Calculated properties

We ran PBEsol ΔSCF on r²SCAN+rVV10 geometries on an F atom (in C2HF3O2; bonded to C; one of 3 alike) of reacted CF3COOH (inserted into a surface Si-Si bond) on Si(100)-(2×1), with one H on each dimer atom (coverage 0.85 per nm²) (remark: other products may be lower) and found that its binding energy E$_b$ of the fluorine 1s level with respect to the vacuum level of the surface without adsorbates (calibrated to one measured line) is 692.67 eV.
We ran r²SCAN+rVV10//rev-vdW-DF2 on MoF adsorbed on Si-terminated tetragonal MoSi2(112) precovered with 12.1 F per nm² (1.24 nm² cell) (remark: the same calculation in rev-vdW-DF2 missed its lab check on clean surfaces; the surface itself rearranges; an adsorbed state may be short-lived; may include a further rebuilding of the surface) and found that its change in E$_{ads}$ with respect to the pristine surface (positive = less strongly bound) is 0.82 eV.
We ran transition-state theory on optB88-vdW//r²SCAN+rVV10 on MoO2Cl2 adsorbed on a full inhibitor layer of bis(dimethylamino)dimethylsilane (bound by SiMe2(NMe2)2 + H* → SiC4H12N* + C2H7N; 3.1 per nm²) on amorphous Ta2O5 with 4.7 OH per nm² (1.27 nm² cell, gas at 10 Pa) (remark: not checked against measurements; one patch of a glass that a learned potential made; the slab has a lower form; with estimated vibrations) and found that its log₁₀ of the equilibrium fractional surface coverage of the undissociated molecule at 400 °C, reactions excluded is -7.2.
When the reaction [C2H4O]H* + MoO2Cl2 → [C2H4O]MoO2Cl* + HCl at a full inhibitor layer of ethanol (bound by EtOH → C2H5O* + ½ H2; 4.2 per nm²), less one molecule per cell, on Pt(111) (clean surface) (lateral cell area: 1.67 nm²) is calculated with optB88-vdW//r²SCAN+rVV10 (remark: not checked against measurements; a higher saddle may lie on the way; a lower path may exist; an unconfirmed saddle), the ΔE$_{TS}$ (vs. separated reactants) is 0.03 eV and the activation barrier from the adsorbed state is 1.01 eV.
We ran PBEsol ΔSCF on r²SCAN+rVV10 geometries on a surface N atom (bonded to 2 H and Si, and to Al of the adsorbate; donating an H bond to N; level with the adsorbate-free surface's top heavy atom; one of 2 alike) beside the adsorbed product of the step N-H* + AlEt3 → N-AlEt2* + C2H6 on β-Si3N4(0001) with 6.0 NH2 and 6.0 NH per nm² (coverage 0.67 per nm²) (remark: its lab check passed, but had no case like this; the product may have lower forms) and found that its binding energy E$_b$ of the nitrogen 1s level with respect to the vacuum level of the surface without adsorbates (calibrated to one measured line) is 402.48 eV and its N 1s BE shift from the substrate signal is 1.92 eV.
We ran HSE06 on the (H$_\text{i}$ + V$_\text{O}$) complex in A-type La$_2$O$_3$ (charge -2, spin 3/2, on the O site with 4 La at a mean 2.39 Å, about C3v symmetry, nucleus: La with 1 H at 2.33 Å and 6 O at 2.37 to 2.90 Å, 3.78 Å from the atom with the most spin, mean of 3 alike) (remark: hardly checked against measurements for such a metal; the ground state is unsure; the orbital term is left out, and may be large; the isotropic part lacks core polarization) and found that its A$_{iso}$(¹³⁹La) is 70.2 MHz and its anisotropic ¹³⁹La hyperfine coupling constant b (A∥ = a + 2b) is 5.75 MHz.
When gaseous Cu(C7H11N2)2 (C7H11N2 has SMILES CC([NH-])=CC1=NCCC1) (from the crystal with space group P-1, 2 formula units per primitive cell) is calculated with rev-vdW-DF2, the magnitude of the molecular dipole is 0.42 D, the lowest harmonic frequency is 30 1/cm and the d$_{avg}$(Cu–N) is 1.952 Å.
When the aqueous conversion of [Al(C3H5O3)(H2O)4]²⁺ (octahedral, singlet, ligand bound by 1 alcohol OH and 1 carboxyl O, protonated at coordinated alcohol O) to [Al(C3H5O3)(H2O)5]²⁺ (octahedral, singlet, ligand bound by 1 carboxyl O, protonated at alcohol O) (balanced by liquid water; ligand, in any protonation state: L-lactate) is calculated with PBE0-D3(BJ)/SMD//B3LYP-D4 with no outer waters (remark: not checked against measurements), the ΔG° at 25 °C is 20.0 kJ/mol.
We ran B2GP-PLYP-D3(BJ)//ωB97X-D3(BJ) on the gas-phase dissociative ionization e⁻ + InBr3(thf) → InBr3 + THF⁺ + 2 e⁻ (thf: tetrahydrofuran) (remark: not checked against measurements) and found that its 0 K thermochemical limit for the reaction is 10.49 eV.
When the Rh(111) (fcc)/RhAl(110) (CsCl-type) contact (layers bottom-up, 10:5 surface cells, max. strain 2.4%, close-packed directions parallel) is calculated with PBEsol (remark: the same calculation in r2SCAN missed its lab check; an idealized interface), the W$_{ad}$ (RhAl on Rh) is 4.12 J/m².
We ran r²SCAN+rVV10 on the Wulff shape of antipolar orthorhombic (Pbca) Hf0.5Zr0.5O2 (long axis a, bare, built from the faces (001), (010), (011), (100), (201), (210), (211)) (remark: not checked against measurements) and found that its area share of the (211) faces is 91 %, its area share of the (100) faces is 3 %, its area share of the (001) faces is 3 %, its area share of the (010) faces is 4 %, its area share of the (011) faces is 0.0 % and its area share of the (201) faces is 0.0 %.
When the product complex of the gas-phase reaction MoH2Cp2 + Si(OSiH3)3 → MoHCp2 + SiH(OSiH3)3 (doublet; second reactant: a molecular model of an E′ centre, which is a threefold Si with an unpaired electron; surface modeled: silica) is calculated with r²SCAN-D4//ωB97X-D3(BJ) (remark: not checked against measurements), the H$_{rel}$ (298 K, separated reactants as zero) is -132.1 kJ/mol.